Calculated properties

reaction TiO(CH3CH(CH3)O)* → Ti(CH3CH(CH3)O)* + O* on N/Ti-terminated TiN(100) / RPBE//rev-vdW-DF2 (remark: this method puts whole depositions too far uphill) / ΔrE for separately adsorbed species: 2.15 eV
reaction (Cp)* → cyclo[CCHCHCHCH]* + H* on Sc/Si-terminated ScSi(010) (axes c < a < b) / r2SCAN+rVV10//rev-vdW-DF2 (remark: the same calculation in rev-vdW-DF2 missed its lab check) / activation barrier relative to the adsorbed reactant: 1.66 eV
intermediate in the oxidative addition reaction RhCl(CO) + SiHCl3 → RhH(SiCl3)Cl(CO) in the gas phase, triplet state, old and new bonds both present / ωB97X-D3(BJ) / Si–H distance (bond broken in the reaction): 1.56 angstrom / Si-H MBO (bond broken on reaction): 0.67 / distance between the Rh and Si atoms that become bonded in the reaction: 2.47 angstrom / rhodium-silicon bond order from Mayer analysis for the bond that the reaction forms: 0.47 / distance between the Rh and H atoms that become bonded in the reaction: 1.80 angstrom / rhodium-hydrogen bond order from Mayer analysis for the bond that the reaction forms: 0.31
gas-phase ligand exchange Ti(N(CH3)2)2Cl2 + Zn(C2H5)2 → Ti(N(CH3)2)2(C2H5)Cl + Zn(C2H5)Cl / ωB97X-D3(BJ) / ΔrS(298 K, 1 bar): -5.2 J/(mol K) / ΔZPE_rxn: -1.6 kJ mol⁻¹
3C-SiC (space group F-43m), Co on Si's site, 3C polytype, charge -1, spin 2, about D2d symmetry, nucleus: C with 4 Si at 1.88 to 1.90 Å, 4.76 Å from the atom with the most spin, mean of 4 alike / PBEsol on HSE06 geometries (remark: not a gapped ground state in this method) / isotropic ¹³C hyperfine coupling constant: 4.08 MHz / b(¹³C) (where A∥ = a + 2b): 0.65 MHz / spin density integrated over the atom's Voronoi cell: 0.022 electrons
alpha-Al2O3 (space group R-3c), As on Al's site, net spin 0 μB at charge -2 and 1 μB at charge -3 / HISS (remark: one charge is never the lowest (negative U)) / ΔQ in the one-dimensional configuration coordinate diagram (-2/-3): 3.32 amu^½ Å / maximum displacement of any atom between the q = -2 and q = -3 geometries: 0.28 angstrom
HfF4(100) with one added HfF4 unit, reaction Hf* + 4 F* + 3 HCOOH(g) → HfF(HCOO)3(g) + 3 HF(g) at the added Hf atom (originally bonded to 6 F), 1.52 nm² cell / r2SCAN+rVV10 (remark: this method missed its lab check on which materials etch) / energy change of the overall reaction per etched atom: 2.49 eV
Si-Si scission by F⁻(aq) (Si model cluster: SiF3-Si(OH)3), 3 additional explicit water molecules, 1 M etchant, associative mechanism / r2SCAN-D4/SMD//B3LYP-D4 (remark: this method missed its lab check) / free energy of the fourth TS referenced to the isolated reactants, Si-O forming, H transferred, T = 25 °C: 57.6 kJ mol⁻¹ / ΔG_INT4 relative to infinitely separated reactants (bond cleaved, new group on the centre), 25 °C: 19.6 kJ mol⁻¹ / ΔG(TS5) vs. separated reactants (2 H transfers, 25 °C): 18.1 kJ mol⁻¹ / ΔG of the product complex vs. separated reactants (25 °C): -165.2 kJ mol⁻¹
La2O3 (0001) (hexagonal, hydroxylated, 10.0 OH/nm²), reaction O-H* + O-Ta(NtBu)(NEt2)2* → (O)2Ta(NtBu)(NEt2)* + HNEt2 (later ligand exchange; following O-H* + Ta(NtBu)(NEt2)3 → O-Ta(NtBu)(NEt2)2* + HNEt2; the grafted Ta is bonded to one O and one OH of the surface), 1.20 nm² supercell / transition-state theory on RPBE//r2SCAN+rVV10 (remark: r2SCAN+rVV10 missed its lab check on barriers; may be largely strain; other bonds change too) / common logarithm of the reaction rate constant over the barrier (s⁻¹) at T = 100 °C: 2.9 / common logarithm of the reaction rate constant over the barrier (s⁻¹) at T = 200 °C: 4.9 / common logarithm of the reaction rate constant over the barrier (s⁻¹) at T = 300 °C: 6.2 / common logarithm of the reaction rate constant over the barrier (s⁻¹) at T = 400 °C: 7.2
added oxygen atom in amorphous Ti38B25N37, averaged over supercells, no ZPE correction / RPBE on rescaled r2SCAN geometries (remark: not checked against measurements; a cell of the glass isn't fully settled; the settled glass's own saddles weren't calculated, which makes the barrier unsure; for H in metallic glasses such barriers are mostly above the measured ones; a learned potential made the glass) / activation energy for permeation per atom relative to triplet O2 gas: -0.85 eV
Zn4SeS3 (space group P-43m), Bi on Se's site, an ordered alloy / DD-RSH-CAM (remark: spin-orbit coupling matters here, and is left out; an unsure finite-size correction; this method missed its lab check) / (4+/5+) thermodynamic transition level above the valence band edge: 0.52 eV / (4+/5+) thermodynamic transition level below the conduction band edge: 3.18 eV
ferroelectric orthorhombic hafnium oxide, (C_O–Si_Hf) defect complex, charge +2, at a 4-fold site of O, C1 symmetry, atom: the defect's C, with 2 O, 1 Si and 2 Hf as neighbours / r2SCAN meta-GGA (remark: the structure may be metastable in r2SCAN) / on-site IFC along the stiffest principal axis (rest of the lattice fixed): 31.0 eV/Å² / intermediate principal value of the onsite force-constant tensor Φii (all other atoms clamped): 19.6 eV/Å² / minimum principal value of the onsite force-constant tensor Φii (all other atoms clamped): 9.89 eV/Å²
interstitial O near the interface of amorphous Al2O3 on amorphous In3GaZn2O8, 0.3 Å into the amorphous Al2O3 from interface 1, bonded to 3 Al at charge 0, bonded to 3 Al + 1 In at charge -2, Fermi level at the VBM of amorphous In3GaZn2O8, against O2 molecules / r2SCAN meta-GGA (remark: one site in one model; not checked against measurements) / defect formation energy in charge state -2: 2.86 eV
the gas-phase abstraction RuH2(PF3)4 + H → RuH(PF3)4 + H2 / transition-state theory with Eckart tunneling on r2SCAN-D4//ωB97X-D3(BJ) (remark: not checked against measurements) / common logarithm of the high-pressure limiting rate coefficient in cm³ molecule⁻¹ s⁻¹ at 100 °C: -9.0 / common logarithm of the high-pressure limiting rate coefficient in cm³ molecule⁻¹ s⁻¹ at 200 °C: -9.2 / common logarithm of the high-pressure limiting rate coefficient in cm³ molecule⁻¹ s⁻¹ at 300 °C: -9.3 / common logarithm of the high-pressure limiting rate coefficient in cm³ molecule⁻¹ s⁻¹ at 400 °C: -9.4
Sc_i in amorphous La2O3, charge state q = +3, arithmetic mean over cells / PBEsol on r2SCAN geometries (remark: not checked against measurements; a learned potential made the glass; a saddle is unconfirmed; a lower path may be missing; the glass settles at the lowest site, which raises the barrier) / energy barrier to migrate 10 Å from the most stable site: 7.55 eV
hafnium silicate (HfSiO4) (space group I4_1/amd, no. 141), (Ti_Hf–Y_Hf) defect complex, charge 0, spin 1/2, about C1 symmetry, nucleus: O with 1 Si at 1.67 Å, 1 Ti at 2.18 Å and 1 Y at 2.33 Å, with the most spin / DD-PBE0 on HSE06 geometries / isotropic hyperfine interaction with the oxygen-17 nucleus: -69.6 MHz / ¹⁷O anisotropic HFCC A_aniso (A∥ = A_iso + 2A_aniso): -83.9 MHz / ¹⁷O NQCC: -7.77 MHz / spin density integrated over the atom's Voronoi cell: 0.524 electrons
the gas-phase dissociation CoCp(C4H6)⁻ (rearranged) → CoCp⁻ + 1,3-C4H6, ligand: butadiene / ωB97M-V//ωB97X-D3(BJ) (remark: not checked against measurements; the double hybrid and the other functionals disagree; a ground state's spin is unsure; a structure keeps a stray imaginary mode) / 0 K dissociation energy: 1.79 eV
the reaction Mo(N(CH3)2)4* + H* → Mo(N(CH3)2)3* + HN(CH3)2* on Si-terminated Mo5Si3(110) / r2SCAN+rVV10//rev-vdW-DF2 (remark: the same calculation in rev-vdW-DF2 missed its lab check; a lower path, on which other bonds change too, may exist; a much lower path may exist) / E_act vs. separately adsorbed reactants: 2.15 eV
(101) face of alpha-cristobalite SiO2 carrying 4.9 hydroxyls per square nanometre as single silanols, C atom (in C8H21HfN2O2; bonded to 3 H and N; one of 2 alike) of the adsorbed product of the step O-Hf(NEtMe)3* + glycol → O-Hf(NEtMe)2(OCH2CH2OH)* + HNEtMe (earlier: Hf(NEtMe)4 binds at O-H and loses NEtMe as HNEtMe), adsorption density 0.61 nm⁻² / r2SCAN ΔSCF on r2SCAN+rVV10 geometries (remark: not checked against measurements; the product may have lower forms) / carbon 1s core-electron binding-energy shift relative to C bonded to 3 H and N in gaseous Hf(NEtMe)4, averaged over 4 such atoms: 0.12 eV / initial-state component of the C 1s core-level shift (CLS) with respect to C bonded to 3 H and N in the free Hf(NEtMe)4 molecule, averaged over the 4 such atoms: 0.47 eV / final-state (screening) contribution to the C 1s core-level shift relative to C bonded to 3 H and N in gaseous Hf(NEtMe)4, a mean over 4 such atoms: -0.35 eV
a-InGaO (In:Ga = 1:5), In atom (bonded to 5 O at 2.08 to 2.16 Å), non-defective cell, melt-quench realization 6 / HSE06 on r2SCAN geometries (remark: such values missed their lab check, which had only other elements; a learned potential made the glass) / ¹¹⁵In nuclear quadrupole coupling constant (C_Q): 307 MHz
a-GaZnO (Ga:Zn = 5:1), Ga atom (bonded to 4 O; to 5 O without the defect; 2.28 Å from the defect) at an O vacancy (charge +2; the missing O was bonded to 3 Ga and 1 Zn; nearest metals Ga at 1.9 Å, Ga at 2.3 Å, Zn at 2.5 Å, Ga at 2.8 Å and Ga at 3.0 Å) / HSE06 on r2SCAN geometries (remark: such values missed their lab check; a learned potential made the glass; includes a lasting rearrangement of the glass) / ⁷¹Ga quadrupole coupling constant (C_Q): -25.3 MHz
reaction Ta((CH3)3CN)(N(CH3)2)3(NH3)* → Ta((CH3)3CN)(N(CH3)2)2(NH3)* + N(CH3)2* on N-terminated ε-TaN(10-11) / rev-vdW-DF2 (remark: this method puts whole depositions too far uphill; a pose with a barely broken bond is lower) / ΔrE for separately adsorbed species: -2.25 eV
aqueous cleavage of the Si-C bond of Si(OH)-CH2 at a corner of the cage Si4(CH2)6, whose other corners bear H (a cluster model of SiC) by acid hydrolysis with H3O⁺, dissociative reaction path, 1 M etchant, 3 added explicit waters / LC-ωPBE-D3(BJ)/SMD//B3LYP-D4 (remark: this method missed its lab check; the change with temperature is unreliable; probably too high, as the hydronium must stay beside the bond) / log10 of the per-bond transition state theory rate in s⁻¹ at 80 °C in 1 M etchant: -12.4 / log10 of the per-bond transition state theory rate in s⁻¹ at 160 °C in 1 M etchant: -9.5
gaseous Mo(NH2NH)Cp2Cl / PBE0-D3(BJ)//ωB97X-D3(BJ) / spin-state energy of the triplet with respect to the singlet: 34.6 kJ mol⁻¹